Computed values

| crystal | space group | case | method | remark | result |
|---|---|---|---|---|---|
| SrWON2 | P1 | Mn_W defect, lattice site 1a (0.1 0.16 0.61), host decomposition products as atomic reservoirs | r2SCAN with HSE06 band edges | further charges may be stable | formation energy with Fermi level at valence band top (charge +1) 3.45 eV; formation energy with Fermi level at valence band top (charge 0) 3.96 eV; formation energy with Fermi level at valence band top (charge -1) 4.41 eV; formation energy with Fermi level at valence band top (charge -2) 5.08 eV; formation energy with Fermi level at valence band top (charge -3) 6.68 eV |
| Ba2LaSbO6 | R-3 | Y_Ba defect, at the defect's most favorable μ limit | r2SCAN with HSE06 band edges | - | formation energy with Fermi level at valence band top (charge +1) -0.84 eV; formation energy with Fermi level at valence band top (charge -1) 7.70 eV |
| HfZr3O8 | I-42m | Zr_Hf defect, at the defect's most favorable μ limit | r2SCAN with HSE06 band edges | - | formation energy with Fermi level at valence band top (charge +2) -2.47 eV; formation energy with Fermi level at valence band top (charge +1) -0.77 eV; formation energy with Fermi level at valence band top (charge 0) -0.07 eV |
| Ba2HfTiO6 | P4mm | Al_Hf defect, at the defect's most favorable μ limit | r2SCAN with HSE06 band edges | - | formation energy with Fermi level at valence band top (charge 0) 1.75 eV; formation energy with Fermi level at valence band top (charge -1) 2.49 eV |